DFT results

HSE06 ΔSCF on r2SCAN+rVV10 geometries predicts that an I atom (no bond to the surface; accepting 3 H bonds from O) of reacted SiI4 (split into I3Si (on O) and I (with no bond to the surface)) on OH-terminated amorphous Al2O3 (7.2 OH nm⁻²) (θ = 0.90 nm⁻²) (remark: not checked against measurements; one small patch, and a learned potential made the glass; the surface is metastable, as it has a lower form; other products may be lower) has an I 3d5/2 core-level shift with respect to Si-bound I in gaseous SiI4 of -2.94 eV.